- (CH3)3CNH2* → CH3C(CH2)(CH3)NH2* + H* step on the (0001) facet of Ru precovered with 1.3 DMBD per nm², 1.59 nm² cell, dmbd: 2,3-dimethylbutadiene: RPBE//rev-vdW-DF2 (remark: any barrier to entering the layer is left out) transition-state energy referenced to the vapor-phase reactant 0.81 eV
- reaction Mo((CH3)3CN)2Cl2* → Mo((CH3)3CN)2Cl* + Cl* on Mo(110) precovered with 11.4 Si per nm², A = 1.75 nm²: optB88-vdW//rev-vdW-DF2 (remark: the same calculation in rev-vdW-DF2 missed its lab check on clean surfaces' barriers; the surface itself rearranges) transition-state energy referenced to the vapor-phase reactant -2.27 eV
- reaction Ir(cod)(Cp)* → Ir(cyclo[CCH2CH2CHCHCH2CH2CH])(Cp)* + H* on Ir(211) precovered with 7.7 O per nm², 1.82 nm² cell, cod: 1,5-cyclooctadiene: rev-vdW-DF2 (remark: this method missed its lab check on clean surfaces' barriers; the barrier may be too high, as the path starts above the reactants' lowest state; the barrier may be too low, as DFT didn't follow the whole path; any barrier to entering the layer is left out; DFT didn't follow the whole path) transition-state energy referenced to the vapor-phase reactant -0.52 eV